Simulation summary

film of W(110) on sinoite-type Si₂N₂O(010) | r2SCAN+rVV10 | spacing 1.81 Å
film of Pd(001) on orthorhombic perovskite-type LaInO₃(010) | r2SCAN+rVV10 | spacing 1.69 Å
film of Sn(100) on scheelite-type PbWO₄(101) | r2SCAN+rVV10 | spacing 2.57 Å
CuPd(110) on AlF3(01−12) (rhombohedral trifluoride structure) | r2SCAN+rVV10 | spacing 2.21 Å
film of Rh(001) on rock salt-type CaO(001) | r2SCAN+rVV10 | spacing 2.46 Å
film of Al₃Sc(111) on wurtzite-type AlN(11−20) | r2SCAN+rVV10 | spacing 2.19 Å
film of Ga(010) on β-YF3-type YF₃(111) | r2SCAN+rVV10 | spacing 1.48 Å
Nb(110) on K-ended KMgF3(001) (cubic perovskite structure) | r2SCAN+rVV10 (remark: the interface didn't stay intact) | spacing 2.47 Å